Computed values

- amorphous InGaZnO4, Zn atom (bonded to 4 O; to 5 O without the defect; 2.50 Å from the defect) at an O vacancy holding one H (charge -1; as H on metal; the missing O was bonded to 2 In, 1 Ga and 1 Zn; nearest metals In at 1.6 Å, In at 2.0 Å, Zn at 2.2 Å, Ga at 3.3 Å and Ga at 3.4 Å): DFT-r2SCAN (remark: not checked against measurements; a learned potential made the glass; metals trap two of the electrons, and in HSE06 such forms are almost never as stable as charge +1; without the cell's charged background, about 0.2 eV higher per unit of positive charge; with the core hole its sign may differ) initial-state Zn 1s binding-energy shift (relative to its element's mean in the defect-free film) 0.06 eV, initial-state Zn 1s binding-energy shift (relative to the same atom without the defect) 0.21 eV
- monoclinic (P21/c) Hf0.5Zr0.5O2 with Nb on 6.25% of the cation sites and N on 3.12% of the anion sites, stress-free, one quasi-random Hf15Zr15Nb2O62N2 cell: HSE06 on r²SCAN+rVV10 geometries (remark: not checked against measurements) computed band gap (counting any defect levels) 4.48 eV